Calculated properties

Crystal  Case  Functional  Remark  Result
clean Si(001)-2×1  band of the Ge-H stretch of GeH bonded to three Si (one mode per cell) at the reacting site after the step AsH3(g) → AsH2* + H* (at neighbouring atoms of two dimers in one row (bare Si and bare Ge)), 2.4 nm² cell  DFT (PBEsol)  the product may have lower forms  mean internuclear distance r of the bonds taking part in the stretch 1.543 angstrom
gaseous GaCl3(NHMe2)  name: trichloro(dimethylamine)gallium  ωB97M-V//ωB97X-D3(BJ)  -  Ga 4s contribution to the orbital occupied by the extra electron at the optimized anion geometry 40 %; Cl 3p contribution to the orbital occupied by the extra electron at the optimized anion geometry 36 %; Ga 4p contribution to the orbital occupied by the extra electron at the optimized anion geometry 15 %; excess-electron orbital weight outside the occupied free-atom shells (relaxed anion) 5 %; root-mean-square radius of the excess electron's orbital at the optimized anion geometry 2.2 angstrom
TiO₂ (anatase, 16 f.u.) with Sc on 1 of the Ti sites and 1 H in interstitial positions  lowest arrangement found, stress-free, space group Pm  DFT (PBEsol)  not checked against measurements  lowest Γ-point optical phonon frequency (49-atom cell, no LO-TO splitting) 63 cm^-1; highest Γ-point optical phonon frequency (49-atom cell, without LO-TO splitting) 3394 cm^-1
clean TiN(100)  reaction [C6H5N]H* + WF6 → [C6H5N]WF5* + HF at a full inhibitor layer of aniline (bound by aniline → C6H6N* + ½ H2; 4.5 per nm²), less one molecule per cell,, 1.78 nm² cell, gas at 10 Pa  transition-state theory on r2SCAN+rVV10  not checked against measurements; from a constrained structure, not a true saddle; the adsorbed precursor is ionized, so this holds only at about one per cell; the top may be a constrained point on the way into the layer; with estimated vibrations  log10 of the net rate per site in s⁻¹ at 250 °C, ignoring competing reactions 1.5; log10 of the net rate per site in s⁻¹ at 400 °C, ignoring competing reactions 1.2; log10 of the net rate per site in s⁻¹ at 550 °C, ignoring competing reactions 1.1